Experiment gives ZnCo2O4 (spinel, Fd-3m) a highest zone-centre phonon of 686.31 cm⁻¹ (A1g, highest Raman mode, cation-disordered electrodeposited film, Raman spectroscopy). We ran BLYP on spinel zinc cobaltite (remark: without LO-TO splitting) and found that its ω_max(Γ) is 657 cm^-1.

When Sc2Al (P63/mmc) is measured, a = 4.888, c = 6.166 Å (Ni2In type, powder, X-ray diffraction). When Sc₂Al (P6₃/mmc) is calculated with r²SCAN, the a-axis length is 4.891 Å and the unit-cell parameter c is 6.167 Å.